{"formula": "C2 Hf3 Tl2(0001) slab", "sg": "R-3m, no. 166", "xc": "the study of adsorption in HSE06+D4 (starting from r2SCAN's structures)", "H adsorption energy (HSE06+D4) [eV]": 0.26}
{"formula": "H1 Se1 Tb1", "sg": "P-6m2, no. 187", "case": "neutral Tb vacancy", "xc": "r²SCAN", "remark": "unsure; 4f moments left out", "M_tot(with vacancy) − M_tot(pristine) [μ_B]": 0.00}
{"formula": "As8 Bi23 Mo1 Se24", "sg": "Cm, no. 8", "xc": "r2SCAN+rVV10", "calculated density [g/cm3]": 7.52, "energy relative to competing phases [meV/atom]": 88, "cohesive energy per atom [eV per atom]": 3.00}
{"formula": "Sm2Sn2O7", "sg": "Fd-3m", "xc": "r²SCAN", "calculated density [g/cm3]": 7.41, "energy relative to competing phases [meV/atom]": -110}
{"formula": "Mg5 O36 Pt1 V12(100) slab", "sg": "P-1, no. 2", "xc": "r²SCAN", "E_surf [J m-2]": 0.8}
{"formula": "Mg3 Ni2(211) slab", "sg": "P4132, no. 213", "case": "no spin", "xc": "r²SCAN", "vacuum work function [eV]": 3.5}
{"formula": "Cd2 In1 Li1 Te4", "sg": "I-4, no. 82", "xc": "HSE06+D3", "calculated minimum vertical gap between the valence and conduction bands [eV]": 1.98, "calculated band gap including spin-orbit coupling [eV]": 1.68, "calculated density [g/cm3]": 5.56, "energy relative to competing phases [meV/atom]": -1}
{"formula": "barium pentatitanate", "sg": "P21/c, no. 14", "xc": "HSE06", "calculated band-gap energy [eV]": 4.4}
{"formula": "Li5 N4 Nb1 Zn1", "sg": "Pmmn, no. 59", "xc": "r²SCAN", "cell volume per atom [Å³/atom]": 10}
{"formula": "Pd6Hg2Sb", "sg": "Cmmm", "case": "(010) surface", "xc": "r²SCAN", "vacuum work function [eV]": 4.7}
{"formula": "HgGaS2Cl", "sg": "Cmc21", "xc": "HSE06", "calculated band-gap energy [eV]": 2.2}
{"formula": "LaAlSi2", "sg": "P-3m1", "xc": "r²SCAN", "net magnetization [Bohr magnetons per atom]": 0.0}